First-principles data

clean Si(001)-2×1, band of the rock of BH2 bonded to two Ge (one mode per cell) at the reacting site after the step BH3(g) → BH2* + H* (at the two atoms of one dimer (bare Ge and bare Ge)), 2.4 nm² cell
functional: rev-vdW-DF2
remark: the product may have lower forms
harmonic frequency: 578 cm⁻¹

α-cristobalite SiO2(101) with a single-silanol density of 4.9 nm⁻², band of the antisymmetric Si-Cl stretch of Cl bonded to Si (2 modes per cell) at the reacting site after the step O-H* + Si(nPr)Cl3 → O-SiCl3* + C3H8, 1.6 nm² supercell
functional: DFT-PBEsol
remark: such values missed their lab check in r2SCAN+rVV10; the product may have lower forms
intensity-weighted band center in the harmonic approximation: 600 cm⁻¹